{"formula": "ZrSe2", "sg": "Fm-3m", "xc": "PBE+D3(BJ)", "remark": "doubtful", "density of states within about 0.2 eV of the Fermi level [states/eV per atom]": 0.477}
{"formula": "ScGaAlN3", "sg": "I4mm, No. 107", "case": "under biaxial strain of -3% in the (001) plane", "xc": "PBE", "remark": "doubtful", "mean electron mass [electron masses]": 0.21}
{"formula": "MoSeTe", "case": "two-dimensional structure", "xc": "PBEsol", "lattice constant a [Å]": 3.376, "mean distance to the nearest neighbour [Å]": 2.583, "height between the outermost atoms [Å]": 3.468}
{"formula": "MgZnHgTe3", "sg": "Imm2, No. 44", "xc": "r2SCAN", "energy of formation [eV per atom]": -0.59}
{"formula": "GeHf2N4", "sg": "P21/m", "xc": "PBEsol", "remark": "doubtful", "hole mass (harmonic mean over directions) [m_e]": 1.310}
{"formula": "ordered Ge1.5Sn1.5N4", "sg": "P-6, No. 174", "xc": "rSCAN", "theoretical smallest direct gap [eV]": 1.170}
{"formula": "K5CuS3", "sg": "P-62m, No. 189", "xc": "PBE", "theoretical smallest direct gap [eV]": 0.592}
{"formula": "LiPtCd2", "sg": "Fm-3m, No. 225", "case": "using the LiPtIn2 cell parameters", "xc": "PBEsol", "remark": "without LO-TO splitting", "top optical phonon [cm⁻¹]": 309}